Simulation summary

Within r²SCAN+rVV10, Ca$_3$AsP (space group P2$_1$/c) is found to have a shear modulus of elasticity of 27 GPa and a modulus of elasticity of 67 GPa.
Within r²SCAN+U, Ni$_{15}$RhSi$_8$O$_{32}$ (space group P-1) is found to have a shear modulus of elasticity of 103 GPa and a modulus of elasticity of 267 GPa.
Within r²SCAN+rVV10, CdC$_4$N$_2$H$_{10}$Cl$_4$F$_6$ (space group C2/c) is found to have a shear modulus of elasticity of 7 GPa and a modulus of elasticity of 19 GPa.
Within r²SCAN+U+rVV10, clinopyroxene SrMnGe$_2$O$_6$ is found to have a shear modulus of elasticity of 49 GPa and a modulus of elasticity of 128 GPa.
FeSb3 (space group Im-3) was studied in r2SCAN meta-GGA, where its shear modulus of elasticity equals 51 GPa and its modulus of elasticity equals 123 GPa.
Within r2SCAN meta-GGA, TiTa2Fe8Al (space group P3m1) is found to have a shear modulus of elasticity of 94 GPa and a modulus of elasticity of 236 GPa.
V$_2$Mn$_4$Al$_3$ (space group P-3m1) was studied in r2SCAN meta-GGA, where its shear modulus of elasticity equals 65 GPa and its modulus of elasticity equals 161 GPa.
LaRu3B2 (space group P6/mmm) was studied in r2SCAN meta-GGA, where its shear modulus of elasticity equals 103 GPa and its modulus of elasticity equals 267 GPa.